According to r²SCAN with semicore states, a Zn atom (bonded to 4 O at 1.91 to 2.05 Å) in amorphous InGaZnO4 quenched at 270 K/ps (melt-quench model no. 4, without defects) (remark: such values missed their lab check; a learned potential made the glass) has a ⁶⁷Zn quadrupole coupling constant (C_Q) of 21.4 MHz.